First-principles data

crystal & space group & functional & volume per atom [A^3/atom] \\
\hline
monoclinic ordered Ba₀.₅Ca₀.₅S & C2/m, No. 12 & r2SCAN & 28.1 \\
monoclinic Pt₃P₄ & Cc, No. 9 & r²SCAN+rVV10 & 15.7 \\